ωB97M-V//ωB97X-D3(BJ) run on the gas-phase dissociative electron attachment e⁻ + W(CO)5(N2) → W(CO)5⁻ + N2 (remark: not checked against measurements) finished: thermochemical threshold energy at 0 K = -1.11 eV
scalar-relativistic r2SCAN run on an isolated pair of neutral Co and Rb atoms, lowest electronic state found, positive if the Rb end is positive finished: dipole moment (0.25 Å apart) = 4.93 D, dipole moment (0.3 Å apart) = 2.84 D, dipole moment (0.35 Å apart) = 1.43 D, dipole moment (0.4 Å apart) = 3.36 D, dipole moment (0.45 Å apart) = 3.47 D, dipole moment (0.5 Å apart) = 1.38 D
B3LYP-D4/C-PCM run on first transition state in the aqueous cleavage of the Si-Si bond of Si(OSiH3)3-SiH3 (a cluster model of silicon under its native oxide) by water, 3 further explicit waters, in pure water, associative path; at this point: Si-O forms and 2 H transfers finished: Si-Si distance (bond to the leaving group) = 2.350 Å, magnitude of the imaginary frequency = 617 cm-1, Si-O distance (forming bond) = 1.815 Å, angle between the forming bond and the bond to the leaving group = 91 degrees
r2SCAN ΔSCF on r2SCAN+rVV10 geometries run on bare monoclinic HfO2(-111), C atom (bonded to H, 2 C and Ru, and to Hf of the surface) of intact adsorbed Ru(EtCp)2, coverage 0.76 per nm² (remark: its lab check passed, but had no case like this) finished: core-level C 1s binding energy (from the vacuum level of the adsorbate-free surface, calibrated to one measured line) = 289.74 eV
harmonic transition-state theory on optB88-vdW//rev-vdW-DF2 run on reaction Zr(CH3)* → Zr* + CH3* on Si-terminated ZrSi2(021) (axes c < a < b) (remark: the same calculation in rev-vdW-DF2 missed its lab check on barriers; an earlier saddle may be higher) finished: log10 of the forward rate constant in s⁻¹ (200 °C) = 8.7, log10 of the forward rate constant in s⁻¹ (300 °C) = 9.1, log10 of the forward rate constant in s⁻¹ (400 °C) = 9.4, log10 of the backward rate constant in s⁻¹ (300 °C, per site at unit coverages) = 7.6
B2GP-PLYP-D3(BJ)//ωB97X-D3(BJ) run on gas-phase dipolar dissociation e⁻ + Ru(C2H4)(CO) → Ru(C2H4)⁻ + CO⁺ + e⁻ (remark: not checked against measurements; a ground state's spin is unsure) finished: thermochemical threshold energy at 0 K = 15.99 eV
rev-vdW-DF2 run on the reaction Ru(tmm)(CO)3* → Ru(CO)3* + tmm* on Ru(0001) precovered with 10.1 O per nm², 1.59 nm² cell, tmm: trimethylenemethane (remark: the barrier may be far too high, as the path may not begin at the reactant's lowest pose; DFT didn't follow the whole path) finished: Ru-C distance in the transition state (breaking bond) = 3.32 Å, magnitude of the transition state's imaginary frequency (rigid slab) = 21 cm-1, net Bader charge on the adsorbate in the transition state = 0.06 e, zero-point correction to the forward barrier = -0.07 eV
HSE06 on r2SCAN geometries run on amorphous In-Zn oxide (In:Zn = 1:1), In atom (bonded to 6 O; to 5 O without the defect; 3.50 Å from the defect) at interstitial H (charge -1; as H on metal; nearest metals In at 1.8 Å, Zn at 2.3 Å, Zn at 2.6 Å, Zn at 2.7 Å and In at 3.2 Å) (remark: such values missed their lab check, which had only other elements; a learned potential made the glass; usually not the lowest form at this charge) finished: quadrupole coupling C_Q of ¹¹⁵In = -319 MHz
HSE06 on r2SCAN geometries run on amorphous In-Ga-O with In:Ga = 1:2, O atom (neighbours Ga at 1.86 Å (which has 3 O), Ga at 1.89 Å (4 O), Ga at 2.00 Å (4 O); 2.86 Å from the defect) at an O vacancy (charge +1; the missing O was bonded to 1 In and 2 Ga; nearest metals Ga at 1.5 Å, Ga at 2.1 Å, In at 2.2 Å, Ga at 3.4 Å and Ga at 3.4 Å) (remark: not checked against measurements; a learned potential made the glass; this form is never the stable one in HSE06) finished: isotropic ¹⁷O hyperfine coupling = -32.7 MHz, principal ¹⁷O hyperfine value (smallest in size) = -17.0 MHz, principal ¹⁷O hyperfine value (middle in size) = -17.7 MHz, principal ¹⁷O hyperfine value (largest in size) = -63.4 MHz
r2SCAN+rVV10 run on FSG dielectric (SiOF) with [F] = 7 at.% (Si36F8O68), one NH3 molecule, at the TS, bottleneck of one cell, ring = 8 Si + 8 O, d(bottleneck center–nearest atom) = 1.71 Å in the unperturbed host, guest–host d_min = 2.15 Å for H···O (remark: the glass is a bond-switching model; a lower path may be missing) finished: harmonic wavenumber of the guest with the glass held still (highest mode) = 3640 cm-1, harmonic wavenumber of the guest with the glass held still (2nd highest mode) = 3590 cm-1, harmonic wavenumber of the guest with the glass held still (3rd highest mode) = 3450 cm-1, harmonic wavenumber of the guest with the glass held still (4th highest mode) = 1660 cm-1, harmonic wavenumber of the guest with the glass held still (5th highest mode) = 1650 cm-1, harmonic wavenumber of the guest with the glass held still (6th highest mode) = 1100 cm-1
optB88-vdW//rev-vdW-DF2 run on SiHN(CH3)2 adsorbed on Ni/Si-terminated NiSi(111) (remark: the same calculation in rev-vdW-DF2 missed its lab check) finished: formation energy (against CH4(g), NH3(g), SiH4(g) and H2(g)) = 0.10 eV
r2SCAN+rVV10 run on amorphous SiO2 with 4.1 OH/nm², band of the torsion of OH bonded to Si (2 modes per cell) at the reacting site before the step O-H* + O-MoCl4* → (O)2MoCl3* + HCl (earlier: MoCl5 binds at O-H and loses Cl as HCl), lateral cell size 1.5 nm² (remark: such values missed their lab check in r2SCAN+rVV10; one small patch, and a learned potential made the glass) finished: harmonic wavenumber of the band's lowest mode = 413 cm-1, harmonic wavenumber of the band's highest mode = 436 cm-1
r2SCAN + spin-orbit coupling + Boltzmann transport with a constant mean free path run on T′-La2PdO4 (space group I4/mmm), r2SCAN structure (remark: not checked against measurements; it has a gap, or nearly one, in some functional, so may be no metal) finished: transverse orbital magnetoresistance Δρ/ρ (averaged over three axes, with field times mean free path at 100 T nm) = 0.77 %, transverse orbital magnetoresistance Δρ/ρ (averaged over three axes, with field times mean free path at 1000 T nm) = 33 %, longitudinal orbital magnetoresistance Δρ/ρ (averaged over three axes, with field times mean free path at 100 T nm) = 0.64 %, longitudinal orbital magnetoresistance Δρ/ρ (averaged over three axes, with field times mean free path at 1000 T nm) = 11 %
RPBE//rev-vdW-DF2 run on step NH3* + F* → NH2* + HF* on Mo(110) with a preadsorbed F coverage of 7.1 nm⁻², simulation cell of 1.12 nm² in the surface plane (remark: the layer rearranges into a higher form than its reference, and a lower one may exist; an adsorbed state may be short-lived) finished: reverse activation barrier from the separately adsorbed products = 0.16 eV
HSE06 on r2SCAN geometries run on amorphous Ga-Zn-O with Ga:Zn = 1:2, Zn atom (bonded to 4 O; 3.35 Å from the defect) at interstitial H (charge -1; as H on metal; nearest metals Zn at 1.6 Å, Zn at 1.8 Å, Zn at 2.8 Å, Zn at 3.2 Å and Ga at 3.3 Å) (remark: such values missed their lab check; a learned potential made the glass; usually not the lowest form at this charge; includes a lasting rearrangement of the glass) finished: quadrupole coupling C_Q of ⁶⁷Zn = -20.7 MHz
rev-vdW-DF2 run on a 5-atom W cluster on β-Si3N4(10-10) with 4.5 NH2 and 4.5 NH per nm², lowest form found, unreacted with the surface (remark: the same calculation in r2SCAN+rVV10 missed its lab check; rests on an intact structure that is metastable against reacting with the surface) finished: energy per atom relative to the bulk metal = 3.23 eV, binding energy per atom against free atoms (positive if bound) = 5.51 eV, energy to split into adsorbed clusters of 3 and 2 atoms = 6.31 eV
r2SCAN on r2SCAN+rVV10 geometries run on freestanding ZrO2 membrane with (010) faces and 3 cation layers, derived from the polar oIII polymorph (Pca2_1), polar axis along c, clean surfaces (remark: not checked against measurements; it may have no barrier to the lower form; only metastable) finished: surface energy (mean of both faces) = 2.14 J/m2, energy relative to the bulk monoclinic (P21/c) phase = 1241.7 meV per cation, magnitude of the difference between its faces' vacuum levels = 0.33 eV
ωB97M(2)//PBE0-D3(BJ) run on gas-phase reaction CH3C(CH3)NC(CH3)O → CH3C(CH3)NCO + CH3 finished: reaction enthalpy at 298 K = 316.3 kJ/mol
RPBE//rev-vdW-DF2 run on the reaction cyclo[CCCH2CH2CCCH2CH]* → CCH2CH2CCCH2CHC* on Ir(111) finished: activation barrier from the adsorbed reactant = 1.03 eV
r2SCAN run on W2NiB2 (space group #71), structure optimized with r2SCAN, axes chosen so that c > b > a finished: mean Fermi velocity = 4.37 ×10⁵ m/s
PBE0-D3(BJ) run on the gas-phase reaction HfMe(OMe)3 → HfMe(OMe)2 + OMe (remark: not checked against measurements) finished: bond dissociation enthalpy at 298 K = 488.5 kJ/mol, reaction entropy at 298 K and 1 bar = 184 J/(mol K)
r2SCAN run on nickel monoaluminide (NiAl) (space group #221), indium-on-aluminum substitution (remark: not checked against measurements) finished: solution energy (against bulk In and bulk Al) = 1.61 eV
r2SCAN with HSE06 band edges run on rhombohedral LN (space group #161), chlorine-on-oxygen substitution (remark: a further charge may be stable; this method missed its lab check) finished: highest stable charge = 1 e, lowest stable charge = 0.00 e
r2SCAN run on tungsten (W) (space group #229), freestanding [100]-oriented nanowire, 0.44 nm in diameter,, 3 atoms per unit cell (remark: this method missed its lab check on elements' work functions; magnetic here, unlike the bulk, perhaps spuriously) finished: work function = 3.99 eV
B3LYP-D4/C-PCM with 12 explicit outer waters run on C4H4O4(aq), singlet, protonated at carboxyl O ×2; ligand, in any protonation state: maleate finished: mean number of hydrogen bonds donated to the outer waters = 2, mean number of hydrogen bonds accepted from the outer waters = 3.3
r2SCAN run on Cu at the Ru(0001)/TiN(111) coincidence interface with Ti-terminated TiN, A = 1.01 nm² per solute, coincidence lattice of 16:13 surface meshes, azimuthal rotation 13.9°, TiN strained by 0.3% and 0.3% (remark: not checked against measurements; an idealized interface, with no sites tried inside the TiN; the conductor would break within itself first) finished: free-surface segregation energy from a substitutional site in bulk Ru (negative if bound) (solute on the Ru fracture surface) = -0.83 eV
LAK + Landauer transport run on magnesium at the Σ5 [001](310) symmetrical tilt grain boundary in fcc copper, occupying Cu lattice sites, 2.47 solutes per nm² (remark: the same calculation in r2SCAN missed its lab check on pure metals' clean boundaries; may not be converged) finished: specific resistance added to the clean boundary's = -0.005 fΩ m², specific resistance = 0.152 fΩ m², mean electron reflection probability = 14.8 %, Landauer conductance per area = 0.9720 ×10¹⁵ S/m²
r2SCAN with semicore states run on amorphous In-Ga oxide (In:Ga = 1:1), O atom (bonded to 1 In and 3 Ga at 1.89 to 2.20 Å), defect-free, quenched sample 3 (remark: such values missed their lab check; a learned potential made the glass; the sign means little, as η is near 1) finished: quadrupole coupling C_Q of ¹⁷O = -2.14 MHz
r2SCAN+rVV10 run on SiH2I2/amorphous InGaZnO4 adsorption system with a bare substrate, adsorbed without dissociation, 0.86/nm² (remark: one small patch, and a learned potential made the glass; at best metastable, as a reacted form is lower in r2SCAN+rVV10) finished: shortest bond from adsorbate I to surface In = 3.16 Å, shortest bond from adsorbate I to surface Ga = 2.87 Å, shortest bond from adsorbate H to surface Zn = 1.69 Å, shortest bond from adsorbate Si to surface O = 1.67 Å, largest change in I-Si bond length on adsorption = 0.240 Å, largest change in Si-H bond length on adsorption = 0.169 Å
HSE06 run on HZO (HfZrO4) (space group #7), pair made of an oxygen vacancy and a nitrogen-on-oxygen substitution, polar orthorhombic phase, Hf and Zr in alternate (001) planes, charge 0, spin 1/2, on the O site with 1 Hf and 2 Zr at a mean 2.11 Å and the O site with 2 Hf and 2 Zr at a mean 2.19 Å, about C1 symmetry, nucleus: O with 2 Zr at 2.14 to 2.16 Å and 2 Hf at 2.14 to 2.28 Å, 2.16 Å from the atom with the most spin finished: net p spin on the atom (in its PAW sphere) = 0.009 electrons
LDA run on tetragonal (P42/nmc) Hf0.5Zr0.5O2 with Sn on 6.25% of the cation sites, clamped to the polar phase's (001) plane at -2% biaxial strain, in its own lowest orientation, one quasi-random Hf15Zr15Sn2O64 cell (remark: not checked against measurements) finished: mean optical permittivity = 5.38
r2SCAN run on amorphous Ga-Zn-O with Ga:Zn = 1:1, Zn atom (neighbours O at 1.95, 1.96, 1.97 and 2.08 Å; nearest metal Ga at 3.09 Å; 4.89 Å from the defect) at an O vacancy (charge +1; the missing O was bonded to 1 Ga and 3 Zn; nearest metals Ga at 1.8 Å, Zn at 2.1 Å, Zn at 2.7 Å, Ga at 2.8 Å and Zn at 3.1 Å) (remark: not checked against measurements; a learned potential made the glass; the isotropic part lacks core polarization; this form is never the stable one in HSE06) finished: isotropic ⁶⁷Zn hyperfine coupling = 11.9 MHz, principal ⁶⁷Zn hyperfine value (smallest in size) = 11.0 MHz, principal ⁶⁷Zn hyperfine value (middle in size) = 11.2 MHz, principal ⁶⁷Zn hyperfine value (largest in size) = 13.5 MHz